{"compound": "rhombohedral Sr3La3ScTe8", "space_group": "R-3m", "method": "r²SCAN+rVV10", "normalized first moment of the occupied Te 5s projected density of states about EF [eV]": -11.88, "Te 5p electron count per atom (filled states)": 4.8, "normalized first moment of the occupied Te 5p projected density of states about EF [eV]": -3.52}
{"compound": "NbGe2", "space_group": "Fddd", "method": "DFT-r2SCAN", "Bader partial charge averaged over Nb sites [e]": 0.97, "Bader partial charge averaged over Ge sites [e]": -0.48}
{"compound": "monoclinic V3Co7", "space_group": "C2/m", "method": "DFT-r2SCAN", "free-carrier plasma frequency [eV]": 3.11, "√⟨v_F²⟩ [×10⁵ m/s]": 2.39, "ρ·λ [×10⁻¹⁶ Ω m²]": 14.3, "minimum plasma frequency [eV]": 2.72, "ωp,max [eV]": 3.29, "product of resistivity and electron mean free path along the most favourable axis [×10⁻¹⁶ Ω m²]": 12.7}
{"compound": "tetragonal VRhPt2", "space_group": "P4/mmm", "method": "DFT-r2SCAN", "elastic constant C11 [GPa]": 389, "elastic constant C12 [GPa]": 199, "elastic constant C13 [GPa]": 185, "elastic constant C33 [GPa]": 379, "elastic constant C44 [GPa]": 161, "elastic constant C66 [GPa]": 167}
{"compound": "CrSbSe3", "space_group": "Pnma", "method": "r²SCAN+rVV10", "VBM-referenced center of mass of the occupied Se 4p partial DOS [eV]": -2.91}
{"compound": "Ba2Ag2NiO2Se2", "space_group": "I4/mmm", "method": "DFT-r2SCAN", "bandgap pressure coefficient αP [meV/GPa]": 41.1, "calculated ∂Eg/∂(ln V) [eV]": -2.69, "calculated direct band gap deformation potential ∂Eg,dir/∂ln V [eV]": -2.69, "logarithmic volume derivative of the magnetic moment": 0.06, "bulk modulus (K) [GPa]": 65.3}
{"compound": "rhombohedral Am6HfO12", "space_group": "R-3", "method": "DFT-r2SCAN", "Am 6d electron count per atom (filled states)": 1.2, "normalized first moment of the occupied Am 6d projected density of states about EF [eV]": -4.53, "Am 5f electron count per atom (filled states)": 6.1, "normalized first moment of the occupied Am 5f projected density of states about EF [eV]": -1.15, "Hf 5d electron count per atom (filled states)": 1.7, "normalized first moment of the occupied Hf 5d projected density of states about EF [eV]": -4.73}
{"compound": "cubic BaCu3Ti4O12", "space_group": "Im-3", "method": "DFT-HSE06", "highest Cu on-site moment magnitude within atom-centered spheres [Bohr magnetons]": 0.74}
{"compound": "orthorhombic La2Ru2Ga", "space_group": "Cmce", "method": "DFT-r2SCAN", "electric field gradient Vzz at La [×10²¹ V/m²]": -10.9, "electric field gradient asymmetry η at the lanthanum nucleus": 0.24, "La quadrupolar coupling constant CQ (absolute value) [MHz]": 54.1, "highest La NQR frequency [MHz]": 11.5, "electric field gradient Vzz at Ru [×10²¹ V/m²]": -15.2, "electric field gradient asymmetry η at the ruthenium nucleus": 0.43}
{"compound": "La2Pd4CuZn3", "space_group": "P-4m2", "method": "DFT-r2SCAN", "average volume per atom [Å³/atom]": 19.0}
{"compound": "tetragonal KOsF8", "space_group": "P4/nmm", "method": "r²SCAN shifted to the HSE06 gap", "long-wavelength refractive index": 1.72, "clamped-ion dielectric permittivity ε(∞)": 2.96, "real refractive index (589 nm)": 1.76, "optical birefringence (λ → ∞)": 0.041, "birefringence value (Δn) at λ = 589 nm": 0.026, "Abbe no.": 19}
{"compound": "AgCd", "space_group": "Pm-3m", "method": "DFT-r2SCAN", "bulk modulus B0 [GPa]": 88}